{"formula": "gallium(III) arsenide", "case": "Ga vacancy paired with a H interstitial, charge 0, spin 1, about Cs symmetry, nucleus: As with 3 Ga at 2.44 to 2.46 Å, with the most spin, mean of 2 alike", "xc": "PBEsol on HSE06 geometries", "remark": "the ground state is unsure; not a gapped ground state in this method; the isotropic part lacks core polarization; in a test radical the isotropic part was over 25% off the all-electron value", "isotropic part of the ⁷⁵As hyperfine interaction [MHz]": 102, "axial hyperfine interaction parameter b for ⁷⁵As (where A∥ = a + 2b) [MHz]": 44.1}